- gas-phase metathesis reaction between Ta(N(CH3)2)5 and SiH2Cl2 yielding Ta(N(CH3)2)4Cl plus SiH2ClN(CH3)2: transition-state theory with Eckart tunneling on r2SCAN-D4//ωB97X-D3(BJ) (remark: not checked against measurements; overstated, as the saddle lies below the reactants) log10 k at 100 °C (high-pressure limit, k in cm³ molecule⁻¹ s⁻¹) -19.3, log10 k at 200 °C (high-pressure limit, k in cm³ molecule⁻¹ s⁻¹) -18.7, log10 k at 300 °C (high-pressure limit, k in cm³ molecule⁻¹ s⁻¹) -18.3, log10 k at 400 °C (high-pressure limit, k in cm³ molecule⁻¹ s⁻¹) -18.0
- a-In–Ga–Zn–O with cation ratio In:Ga:Zn = 5:1:6, O atom (bonded to 2 In and 2 Zn; to 2 In and 3 Zn without the defect; 2.90 Å from the defect) at an O vacancy (charge 0; the missing O was bonded to 1 In and 2 Zn; nearest metals In at 1.3 Å, Zn at 1.7 Å, Zn at 2.7 Å, Zn at 2.8 Å and Zn at 3.2 Å): HSE06 on r2SCAN geometries (remark: such values missed their lab check; a learned potential made the glass; includes a lasting rearrangement of the glass) ¹⁷O NMR quadrupolar coupling parameter C_Q 2.83 MHz
- Zr diffusion along the Σ5(310)[001] symmetric tilt GB in bcc Mo: r²SCAN (remark: this method missed its lab check; may depend on the cell's width) activation energy for diffusion along [001] (including any defect formation energy) 2.99 eV, activation energy in the easiest direction minus the bulk value -1.35 eV, segregation-corrected activation energy difference, Qgb + E_seg − Q_bulk (easiest direction) -1.82 eV
- amorphous Ga-Zn oxide (Ga:Zn = 1:1), Zn atom (bonded to 4 O; 3.70 Å from the defect) at interstitial H (charge -1; as H on metal; nearest metals Zn at 1.6 Å, Zn at 2.0 Å, Zn at 3.2 Å, Ga at 3.2 Å and Zn at 3.5 Å): r²SCAN (remark: such values missed their lab check; a learned potential made the glass; usually not the lowest form at this charge) ⁶⁷Zn quadrupole coupling C_Q (eQV_zz/h) 19.4 MHz, quadrupole asymmetry parameter η 0.43